monoclinic Sn₄Li₃Se₈ (space group C2/m, #12) by r²SCAN+rVV10 → crystallographic density Dx 5.38 g/cm^3, signed distance to the hull of all other phases (positive above) 34 meV atom⁻¹, atomization energy per atom 3.41 eV/atom, DOS at the Fermi level 0.21 per eV per atom
orthorhombic ZrCaO₃ by r²SCAN+rVV10 → crystallographic density Dx 4.65 g/cm^3, signed distance to the hull of all other phases (positive above) -20 meV atom⁻¹, atomization energy per atom 6.99 eV/atom; vs experiment: density 4.621 g/cm³ (perovskite type, X-ray cell volume)
hexagonal Al₃MnTa₂ (space group P6₃/mmc, #194) by r2SCAN → crystallographic density Dx 9.05 g/cm^3, signed distance to the hull of all other phases (positive above) -35 meV atom⁻¹, atomization energy per atom 5.35 eV/atom, DOS at the Fermi level 0.47 per eV per atom
monoclinic ScBiCa₂O₆ (space group P2₁/c, #14) by r2SCAN → crystallographic density Dx 5.56 g/cm^3, signed distance to the hull of all other phases (positive above) -25 meV atom⁻¹, atomization energy per atom 5.44 eV/atom
orthorhombic Al₄SiC₄ (space group Pnma, #62) by r2SCAN → crystallographic density Dx 3.04 g/cm^3, signed distance to the hull of all other phases (positive above) 32 meV atom⁻¹, atomization energy per atom 5.70 eV/atom; vs experiment: Al4SiC4 (hexagonal, P63mc): density 3.03 g/cm³
cubic In₃Se₄ (space group P-43m, #215) by r²SCAN+rVV10 → crystallographic density Dx 5.15 g/cm^3, signed distance to the hull of all other phases (positive above) 99 meV atom⁻¹, atomization energy per atom 3.25 eV/atom, DOS at the Fermi level 0.33 per eV per atom
hexagonal InY₂ (space group P6₃/mmc, #194) by r2SCAN → crystallographic density Dx 5.70 g/cm^3, signed distance to the hull of all other phases (positive above) -3 meV atom⁻¹, atomization energy per atom 4.04 eV/atom, DOS at the Fermi level 0.59 per eV per atom
monoclinic Ca₂Na₂TeO₆ (space group C2/m, #12) by r2SCAN → crystallographic density Dx 3.65 g/cm^3, signed distance to the hull of all other phases (positive above) 54 meV atom⁻¹, atomization energy per atom 4.53 eV/atom
orthorhombic CuNiSc (space group Pnma, #62) by r2SCAN → crystallographic density Dx 6.35 g/cm^3, signed distance to the hull of all other phases (positive above) 38 meV atom⁻¹, atomization energy per atom 4.52 eV/atom, DOS at the Fermi level 0.57 per eV per atom
cubic MoK₃F₆ (space group Fm-3m, #225) by r²SCAN+U → crystallographic density Dx 2.96 g/cm^3, signed distance to the hull of all other phases (positive above) 55 meV atom⁻¹; vs experiment: density 3.23 g/cm³ ((NH4)3FeF6 type)
RbLa3Te4 (space group P63/mmc) by r²SCAN+rVV10 → crystallographic density Dx 5.70 g/cm^3, signed distance to the hull of all other phases (positive above) 9 meV atom⁻¹, atomization energy per atom 4.73 eV/atom, DOS at the Fermi level 0.45 per eV per atom
orthorhombic Ti₂MgN₃ (space group Immm, #71) by r2SCAN → crystallographic density Dx 4.69 g/cm^3, signed distance to the hull of all other phases (positive above) 5 meV atom⁻¹, atomization energy per atom 5.94 eV/atom, DOS at the Fermi level 0.27 per eV per atom
Sc2Ir3Al (space group Cmmm) by r2SCAN → crystallographic density Dx 12.41 g/cm^3, signed distance to the hull of all other phases (positive above) 29 meV atom⁻¹, atomization energy per atom 6.58 eV/atom, DOS at the Fermi level 0.08 per eV per atom
coesite (SiO2) (space group C2/c) by r2SCAN → crystallographic density Dx 2.90 g/cm^3, signed distance to the hull of all other phases (positive above) 14 meV atom⁻¹, atomization energy per atom 6.46 eV/atom; vs experiment: density 2270 kg/m³ (α tridymite), cohesive energy 6.3685 eV per atom (coesite, 0 K)
triclinic NdNaBr₄ (space group P-1, #2) by r²SCAN+rVV10 → crystallographic density Dx 4.45 g/cm^3, signed distance to the hull of all other phases (positive above) 30 meV atom⁻¹
tetragonal AlInAg₂Te₄ (space group I-4, #82) by r²SCAN+rVV10 → crystallographic density Dx 5.66 g/cm^3, signed distance to the hull of all other phases (positive above) 0 meV atom⁻¹, atomization energy per atom 3.20 eV/atom
tetragonal Ni₂NbB₂ (space group I4/mmm, #139) by r2SCAN → crystallographic density Dx 7.98 g/cm^3, signed distance to the hull of all other phases (positive above) 13 meV atom⁻¹, atomization energy per atom 6.18 eV/atom, DOS at the Fermi level 0.42 per eV per atom
tetragonal Pt₉Mn₇ (space group I4/mmm, #139) by r2SCAN → crystallographic density Dx 15.01 g/cm^3, signed distance to the hull of all other phases (positive above) 4 meV atom⁻¹, atomization energy per atom 5.30 eV/atom, DOS at the Fermi level 0.31 per eV per atom
La2FeRhSi2 (space group P-4m2) by r2SCAN → crystallographic density Dx 6.49 g/cm^3, signed distance to the hull of all other phases (positive above) 76 meV atom⁻¹, atomization energy per atom 5.27 eV/atom, DOS at the Fermi level 0.77 per eV per atom
monoclinic InRb₂Te₂ (space group P2₁/c, #14) by r²SCAN+rVV10 → crystallographic density Dx 4.31 g/cm^3, signed distance to the hull of all other phases (positive above) 25 meV atom⁻¹, atomization energy per atom 2.84 eV/atom
LaGeSe3 (space group P21/c) by r²SCAN+rVV10 → crystallographic density Dx 5.61 g/cm^3, signed distance to the hull of all other phases (positive above) 2 meV atom⁻¹, atomization energy per atom 4.62 eV/atom
tetragonal NbDyO₄ (space group I4₁/a, #88) by r2SCAN → crystallographic density Dx 7.18 g/cm^3, signed distance to the hull of all other phases (positive above) -115 meV atom⁻¹
tetragonal TiMg₂O₄ (space group P4₁22, #91) by r2SCAN → crystallographic density Dx 3.57 g/cm^3, signed distance to the hull of all other phases (positive above) 6 meV atom⁻¹, atomization energy per atom 5.94 eV/atom; vs experiment: density 3.52 g/cm³ (tetragonal)
matlockite-type BaClF (space group P4/nmm, #129) by rev-vdW-DF2 → crystallographic density Dx 4.60 g/cm^3, signed distance to the hull of all other phases (positive above) -52 meV atom⁻¹; vs experiment: density 4.51 g/cm³ (tetragonal, 291 K)
tetragonal Ta₄SeS (space group P4mm, #99) by r²SCAN+rVV10 → crystallographic density Dx 12.93 g/cm^3, signed distance to the hull of all other phases (positive above) 30 meV atom⁻¹, atomization energy per atom 7.14 eV/atom, DOS at the Fermi level 0.59 per eV per atom
triclinic Zr₅Mg₂O₁₂ (space group P-1, #2) by r2SCAN → crystallographic density Dx 5.20 g/cm^3, signed distance to the hull of all other phases (positive above) 44 meV atom⁻¹, atomization energy per atom 7.01 eV/atom
monoclinic PdRh₃La₆ (space group P2₁/m, #11) by r2SCAN → crystallographic density Dx 7.10 g/cm^3, signed distance to the hull of all other phases (positive above) 21 meV atom⁻¹, atomization energy per atom 5.08 eV/atom, DOS at the Fermi level 0.76 per eV per atom
tetragonal Be₄CdTe₅ (space group I-4m2, #119) by r2SCAN → crystallographic density Dx 5.25 g/cm^3, signed distance to the hull of all other phases (positive above) 37 meV atom⁻¹, atomization energy per atom 3.21 eV/atom
orthorhombic LaTe₃ (space group Cmcm, #63) by rev-vdW-DF2 → crystallographic density Dx 6.74 g/cm^3, signed distance to the hull of all other phases (positive above) -11 meV atom⁻¹, DOS at the Fermi level 0.25 per eV per atom; vs experiment: density 6.88 g/cm³ (orthorhombic (pseudotetragonal))
CuZn3InS5 (space group C2221) by r2SCAN → crystallographic density Dx 4.39 g/cm^3, signed distance to the hull of all other phases (positive above) 5 meV atom⁻¹, atomization energy per atom 3.39 eV/atom
orthorhombic La₄Te₃ (space group Cmmm, #65) by r2SCAN → crystallographic density Dx 5.98 g/cm^3, signed distance to the hull of all other phases (positive above) 99 meV atom⁻¹, atomization energy per atom 4.69 eV/atom, DOS at the Fermi level 0.71 per eV per atom
hexagonal Rb₂S₂ (space group P-62m, #189) by r²SCAN+rVV10 → crystallographic density Dx 2.88 g/cm^3, signed distance to the hull of all other phases (positive above) -33 meV atom⁻¹, atomization energy per atom 3.06 eV/atom; vs experiment: Rb2S2 (phase not stated): density 2.79 g/cm³